Formula, Functional, net magnetization [μB per atom]
double perovskite Ba2LuTaO6, DFT-HSE06, 0.00